Simulation summary

Crystal, Case, Theory, Remark, Result
β-Si₃N₄(0001) with 6.0 × 10¹⁴ NH₂/cm² and 6.0 × 10¹⁴ NH/cm², "etch step (*N)2ZrF2 + HCl(g) → (*N)ZrClF2 + *NH (HCl breaking the Zr-N back bond; once the site has reacted with 1 HF; Zr in place of the reacting Si atom; the site also has a dative bond to *NH; the site also has a dative bond to *NH2), 1.50 nm² surface cell", r²SCAN+rVV10, not checked against measurements; other bonds change too, "reaction energy E_rxn of product formation at the best site located, referenced to infinitely separated reactants -1.24 eV"
α-quartz SiO₂(0001) with a surface F density of 9.7 nm⁻², "etch step (*O)SiF3 + HF(g) + HF(g) → *OH + HF(g) + SiF4(g) (HF breaking the last Si-O back bond, with a second HF as the proton's relay; once the site has reacted with 1 HF), 1.44 nm² surface cell", HSE06-D3(BJ)//r²SCAN+rVV10, not checked against measurements, energy of reaction for infinitely separated reactants and products -0.09 eV; adsorbed product complex energy with respect to the isolated reactants -0.86 eV; product desorption energy (total for both gas molecules) 0.77 eV
the reaction N(CH3)2* + NH3* → HN(CH3)2* + NH2* on Mo(321), -, rev-vdW-DF2, not checked against measurements, ΔrE for separately adsorbed species -0.09 eV
bare Ru(0001) slab, "reaction CoCp(CO)2 → Co(C5H5)(CO)* + CO* (CoCp(CO)2 = dicarbonyl(cyclopentadienyl)cobalt) at a full inhibitor layer of (dimethylamino)trimethylsilane (bound by SiMe3(NMe2) → SiC5H14N* + ½ H2; 1.9 per nm²), 1.57 nm² supercell", rev-vdW-DF2//r²SCAN+rVV10, "not checked against measurements; the inhibitors move aside, over an unknown barrier", adsorbed-product state energy with respect to the isolated reactants -2.17 eV
conversion of H₂O* and O* into 2 OH* on NiSi(111) terminated by both nickel and silicon, -, optB88-vdW//rev-vdW-DF2, not checked against measurements, ΔrE for separately adsorbed species -0.95 eV
amorphous TiSi2O6, "reaction Ti-O + H2O → Ti-OH + H-O of one molecule with one Ti-O bond, at one 1.75 Å bond picked for a low transition state, with the attacked Ti bonded to 4 O, and the leaving O to 2 Ti at an angle of 99° to the bond", rev-vdW-DF2 on r²SCAN+rVV10 geometries, the same calculation in r2SCAN+rVV10 missed its lab check on reaction energies; a learned potential made the glass; other bonds change too; the search is unsure in glasses with a metal; the attacked bond doesn't fully break; counted from a lower form of the glass, "ΔrE relative to the infinitely separated molecule and glass, negative if exoergic -0.97 eV"
bare TiN(100) surface, "reaction Ru(dmbd)(CO)3 → RuC9H10O3* (in which its C bonds to the surface's N; Ru(dmbd)(CO)3 = tricarbonyl(2,3-dimethylbutadiene)ruthenium), 1.16 nm² supercell", r²SCAN+rVV10, not checked against measurements, adsorbed-product state energy with respect to the isolated reactants -1.44 eV
"Si(100)-(2×1), with one H on each dimer atom", "etch step H(g) → H (on the site's neighbour Si), with none of the surface's bonds parted (the first reaction of H• near the Si-Si back bond of (*O)(*Si)(*SiH)SiH; O inserted in one of its back bonds), 1.18 nm² cell", HSE06-D3(BJ)//r²SCAN+rVV10, not checked against measurements, product energy minus the sum of the isolated reactant energies -0.77 eV
"H-transfer step from adsorbed CH₂NH to the Cu(111) surface, CH₂NH* → CH₂N* + H*", -, rev-vdW-DF2, not checked against measurements, ΔrE for separately adsorbed species 0.21 eV
surface dissociation step C₂H₆* + * → C₂H₅* + H* on Co/Si-terminated CoSi₂(110), -, optB88-vdW//rev-vdW-DF2, not checked against measurements, ΔrE for separately adsorbed species 0.07 eV
reaction Ir(C2H4)(acac)* → Ir(acac)* + C2H4* on Ir(211), acac: acetylacetonate, rev-vdW-DF2, this method puts whole depositions too far uphill, ΔrE for separately adsorbed species -0.40 eV
splitting of RhH(PF₃)₂* into co-products RhH(PF₃)* and PF₃* on the (111) face of rhodium, -, rev-vdW-DF2, this method puts whole depositions too far uphill; a bond is so stretched that an adsorbate may be little more than its pieces; a ligand is bound by another atom than usual, ΔrE for separately adsorbed species -0.18 eV
"Co native oxide surface model: wurtzite CoO(0001), 5.7 OH/nm², all bridging", "reaction HfCl4 → HfCl3* + Cl* at a full inhibitor layer of acetic acid (bound by AcOH + OH* → C2H3O2* + H2O; 5.7 per nm²), 1.40 nm² supercell", r²SCAN+rVV10, not checked against measurements; in the adsorbed product the ligand only bridges to the surface, adsorbed-product state energy with respect to the isolated reactants 0.03 eV
amorphous HfO₂ surface with an OH density of 6.7 nm⁻², "reaction O-[C6H11]* + Hf(NMe2)4 → O-Hf(NMe2)3* + [C6H11]NMe2 (Hf(NMe2)4 = tetrakis(dimethylamido)hafnium) at a full inhibitor layer of 3-hexyne (bound by hexyne + H* → C6H11*; 2.5 per nm²), 1.19 nm² supercell", rev-vdW-DF2//r²SCAN+rVV10, not checked against measurements; one patch of a glass that a learned potential made; the separated products may be too high, "reaction energy including product desorption, relative to the separated reactants -0.51 eV"
bare W(110) slab, "reaction Hf(OiPr)4 → C12H27HfO4* + H* (by C-H scission; Hf(OiPr)4 = tetraisopropoxohafnium), 1.48 nm² supercell", rev-vdW-DF2//r²SCAN+rVV10, not checked against measurements, adsorbed-product state energy with respect to the isolated reactants -3.93 eV
the reaction SiH3N(CH3)2* → N(CH3)2* + SiH3* on Si-terminated C54-TiSi2(111), -, r²SCAN+rVV10//rev-vdW-DF2, not checked against measurements, ΔrE for separately adsorbed species -0.03 eV
reaction Mo((CH3)3CN)2(N(CH3)2)(NH3)* → Mo((CH3)3CN)2(N(CH3)2)(NH2)* + H* on Mo/N-terminated β-Mo2N(001), -, r²SCAN+rVV10//rev-vdW-DF2, this method puts whole depositions too far uphill; the program warned about an electronic state, ΔrE for separately adsorbed species -1.53 eV
"hydroxylated anatase TiO₂ (001) surface, 4.7 terminal OH nm⁻²", "etch step *Ti + *OH + HF(g) + HF(g) → *Ti-F + HF(g) + H2O(g) (HF turning OH into H2O, with a second HF as the proton's relay), 1.28 nm² surface cell", ωB97M-V//r²SCAN+rVV10, not checked against measurements; other bonds change too, "reaction energy at infinite separation of both reactants and products -0.42 eV; final-state energy before desorption, relative to the separated reactants -1.09 eV; ΔE_des for both gaseous products 0.67 eV"
otherwise H-covered Si(001)-2×1, "reaction Ga(CH3)3(g) → Ga(CH3)2* + CH3* (dissociative adsorption) at neighbouring atoms of two dimers in one row (bare Ge and bare Ge), 2.36 nm² cell", RPBE//r²SCAN+rVV10, not checked against measurements, "reaction energy with the separated reactants as the zero of energy, to the product -1.67 eV"
amorphous Al₂O₃ surface with an OH density of 7.2 nm⁻², "reaction [C4H7O2]* + MoCl5 → Cl* + [C4H7O2]MoCl4* at a full inhibitor layer of butanoic acid (bound by nPrCOOH + OH* → C4H7O2* + H2O; 4.5 per nm²), 1.11 nm² supercell", r²SCAN+rVV10, not checked against measurements; in the adsorbed product the ligand only bridges to the surface; one patch of a glass that a learned potential made; the slab has a lower form, adsorbed-product state energy with respect to the isolated reactants -0.80 eV
surface reaction CH₂CHCH₂* → CH₂CCH₂* + H* on the Si-terminated IrSi(011) surface (axes b < a < c), -, r²SCAN+rVV10//rev-vdW-DF2, not checked against measurements, ΔrE for separately adsorbed species 0.42 eV
conversion of Ru(CH₃CH(CH₂)CH₃)Cl(CO)₃* to RuCl(CO)₃* plus CH₃CH(CH₂)CH₃* on the RuAl(100) slab terminated by aluminum, -, RPBE//rev-vdW-DF2, this method puts whole depositions too far uphill, ΔrE for separately adsorbed species -0.75 eV
hydroxylated monoclinic ZrO₂(-111) with 4.5 bridging OH nm⁻², "reaction O-H* + Zr(NMe2)4 → O-Zr(NMe2)3* + HNMe2 (Zr(NMe2)4 = tetrakis(dimethylamido)zirconium) at a full inhibitor layer of acetic acid (bound by AcOH + OH* → C2H3O2* + H2O; 4.5 per nm²), less one molecule per cell,, 1.33 nm² supercell", r²SCAN+rVV10, not checked against measurements, "adsorbed-product state energy with respect to the isolated reactants -1.71 eV; reaction energy including product desorption, relative to the separated reactants -1.95 eV"
hydrogen-free a-SiOC containing 9 at.% carbon (Si₄₂C₁₀O₆₄ cell), "reaction Si-O + HCl → Si-Cl + H-O of one molecule with one Si-O bond, a single 1.65 Å bond, picked for its low TS energy, between the attacked Si (bound to 3 O, 1 C) and the leaving O (bound to 2 Si, bond angle 92°)", PBE0-D3(BJ) on r²SCAN+rVV10 geometries, the same calculation in r2SCAN+rVV10 missed its lab check on reaction energies; the glass is a bond-switching model, "ΔrE relative to the infinitely separated molecule and glass, negative if exoergic -0.39 eV"